[r²SCAN] Si [#227], interstitial argon atom at a 30° Shockley partial dislocation, Burgers vector 1/6⟨112⟩, line along ⟨110⟩, glide plane (111), core structure: glide set, with its core atoms paired along the line, one defect per 15.4 Å of line (remark: not checked against measurements): Fermi level above the bulk VBM at which the defect in the bulk changes between charge states +1 and 0 = 0.21 eV, Fermi level above the bulk VBM at which the defect in the bulk changes between charge states 0 and -1 = 0.75 eV